Ba2SrY2Cu2PtO10 (C2/m) / r2SCAN+U (remark: without scattering by spins) / r2SCAN+U phonon thermal conductivity in the a direction at 300 K from Boltzmann transport theory 3.49 W/m-K / lattice thermal conductivity along the b axis at 300 K (BTE, r2SCAN+U) 4.28 W/m-K / r²SCAN+U Boltzmann transport lattice thermal conductivity κ_lat along [001] at 300 K 3.96 W/m-K / maximum directional κL at 300 K from the r2SCAN+U phonon Boltzmann transport equation 4.28 W/m-K / directionally averaged isotopically pure lattice thermal conductivity κ_lat at 300 K from the Boltzmann transport equation with r²SCAN+U 3.83 W/m-K
BiMnInO5 (Pbam) / r2SCAN+U (remark: without scattering by spins) / r2SCAN+U phonon thermal conductivity in the a direction at 300 K from Boltzmann transport theory 3.41 W/m-K / lattice thermal conductivity along the b axis at 300 K (BTE, r2SCAN+U) 2.82 W/m-K / r²SCAN+U Boltzmann transport lattice thermal conductivity κ_lat along [001] at 300 K 5.75 W/m-K / maximum directional κL at 300 K from the r2SCAN+U phonon Boltzmann transport equation 5.75 W/m-K / directionally averaged isotopically pure lattice thermal conductivity κ_lat at 300 K from the Boltzmann transport equation with r²SCAN+U 4.01 W/m-K
ZrGeO3 (R-3) / r2SCAN+U+rVV10 / r2SCAN+U phonon thermal conductivity in the a direction at 300 K from Boltzmann transport theory 8.38 W/m-K / lattice thermal conductivity along the b axis at 300 K (BTE, r2SCAN+U) 8.38 W/m-K / r²SCAN+U Boltzmann transport lattice thermal conductivity κ_lat along [001] at 300 K 2.21 W/m-K / relative weight of four-phonon processes in the scattering of heat-conducting phonons at 300 K (r2SCAN+U Boltzmann transport) 6.5 % / mean free path at which the normalized cumulative κph reaches 0.5 at 300 K in r²SCAN+U BTE calculations 60.0 nm / directionally averaged isotopically pure lattice thermal conductivity κ_lat at 300 K from the Boltzmann transport equation with r²SCAN+U 6.38 W/m-K
CuMnO2 (C2/m) / r2SCAN+U (remark: without scattering by spins) / r2SCAN+U phonon thermal conductivity in the a direction at 300 K from Boltzmann transport theory 10.44 W/m-K / lattice thermal conductivity along the b axis at 300 K (BTE, r2SCAN+U) 28.91 W/m-K / r²SCAN+U Boltzmann transport lattice thermal conductivity κ_lat along [001] at 300 K 30.47 W/m-K / maximum directional κL at 300 K from the r2SCAN+U phonon Boltzmann transport equation 31.16 W/m-K / directionally averaged isotopically pure lattice thermal conductivity κ_lat at 300 K from the Boltzmann transport equation with r²SCAN+U 23.69 W/m-K